[r2SCAN+rVV10] Mg2CdSe3 [#36], temperature: 300: lattice thermal conductivity in its best direction at 300 K by the Boltzmann equation in r2SCAN = 5.89 W/(m K), mean lattice thermal conductivity with one isotope of each element at 300 K by the Boltzmann equation in r2SCAN = 5.40 W/(m K), share of the heat-carrying phonons' scattering that is by four-phonon collisions at 300 K by the Boltzmann equation in r2SCAN = 18.0 %, free path beyond which half of the heat is carried at 300 K by the Boltzmann equation in r2SCAN = 101.5 nm, lattice thermal conductivity along a at 300 K by the Boltzmann equation in r2SCAN = 4.75 W/(m K), lattice thermal conductivity along b at 300 K by the Boltzmann equation in r2SCAN = 5.05 W/(m K)
[r²SCAN] ScInO3 [P63cm]: lattice thermal conductivity in its best direction at 300 K by the Boltzmann equation in r2SCAN = 3.53 W/(m K)
[r2SCAN+rVV10] Cd2ZnSe3 [#44]: lattice thermal conductivity in its best direction at 300 K by the Boltzmann equation in r2SCAN = 5.55 W/(m K)
[r²SCAN] wolframite-type MgWO4 [#13]: lattice thermal conductivity in its best direction at 300 K by the Boltzmann equation in r2SCAN = 10.25 W/(m K), rise in the lattice thermal conductivity in r2SCAN at 300 K with one isotope of each element = 1.0 %
[r²SCAN] NaScCl4 [Pbcn]: lattice thermal conductivity in its best direction at 300 K by the Boltzmann equation in r2SCAN = 1.10 W/(m K)
[r²SCAN] CuMg2InSe4 [#82], temperature: 300: lattice thermal conductivity in its best direction at 300 K by the Boltzmann equation in r2SCAN = 5.74 W/(m K), mean lattice thermal conductivity with one isotope of each element at 300 K by the Boltzmann equation in r2SCAN = 5.72 W/(m K), share of the heat-carrying phonons' scattering that is by four-phonon collisions at 300 K by the Boltzmann equation in r2SCAN = 17.9 %, free path beyond which half of the heat is carried at 300 K by the Boltzmann equation in r2SCAN = 108.5 nm, lattice thermal conductivity along a at 300 K by the Boltzmann equation in r2SCAN = 5.59 W/(m K), lattice thermal conductivity along b at 300 K by the Boltzmann equation in r2SCAN = 5.59 W/(m K)
[r2SCAN+rVV10] Ba2MgS3 [#62]: lattice thermal conductivity in its best direction at 300 K by the Boltzmann equation in r2SCAN = 3.27 W/(m K)
[r²SCAN] Na2AuAs [#63]: lattice thermal conductivity in its best direction at 300 K by the Boltzmann equation in r2SCAN = 1.46 W/(m K)
[r²SCAN] CuMg2InS4 [#31], temperature: 300: lattice thermal conductivity in its best direction at 300 K by the Boltzmann equation in r2SCAN = 6.90 W/(m K), mean lattice thermal conductivity with one isotope of each element at 300 K by the Boltzmann equation in r2SCAN = 6.33 W/(m K), share of the heat-carrying phonons' scattering that is by four-phonon collisions at 300 K by the Boltzmann equation in r2SCAN = 14.1 %, free path beyond which half of the heat is carried at 300 K by the Boltzmann equation in r2SCAN = 146.6 nm, lattice thermal conductivity along a at 300 K by the Boltzmann equation in r2SCAN = 6.90 W/(m K), lattice thermal conductivity along b at 300 K by the Boltzmann equation in r2SCAN = 5.40 W/(m K)
[r²SCAN] BeZnSi2As4 [#82]: lattice thermal conductivity in its best direction at 300 K by the Boltzmann equation in r2SCAN = 40.42 W/(m K)
[r2SCAN+rVV10] In5As3Se3 [#8], temperature: 300: lattice thermal conductivity in its best direction at 300 K by the Boltzmann equation in r2SCAN = 5.77 W/(m K), mean lattice thermal conductivity with one isotope of each element at 300 K by the Boltzmann equation in r2SCAN = 5.11 W/(m K), share of the heat-carrying phonons' scattering that is by four-phonon collisions at 300 K by the Boltzmann equation in r2SCAN = 11.0 %, free path beyond which half of the heat is carried at 300 K by the Boltzmann equation in r2SCAN = 112.6 nm, lattice thermal conductivity along a at 300 K by the Boltzmann equation in r2SCAN = 5.47 W/(m K), lattice thermal conductivity along b at 300 K by the Boltzmann equation in r2SCAN = 4.12 W/(m K)
[r²SCAN] m-ZrO2: lattice thermal conductivity in its best direction at 300 K by the Boltzmann equation in r2SCAN = 11.61 W/(m K)